Calculated properties

Calculations on an O atom (bonded to 1 In and 2 Ga at 1.85 to 2.16 Å) in amorphous multicomponent oxide with In, Ga and Zn cations in a mole ratio of 3:2:1 (defect-free, quenched sample 2) with LAK on r²SCAN geometries (remark: such values missed their lab check; a learned potential made the glass) yield a ¹⁷O C_Q of -4.44 MHz. Calculations on the gas-phase complex formed by MoOF4 and Si(OOH)(OSiH3)3 before they react to give MoO(OOSi(OSiH3)3)F3 with loss of HF (singlet; second reactant: a molecular model of a hydroperoxide; surface modeled: silica) with r²SCAN-D4//ωB97X-D3(BJ) (remark: not checked against measurements) yield a relative enthalpy at 298 K (vs. separated reactants) of -74.3 kJ mol⁻¹.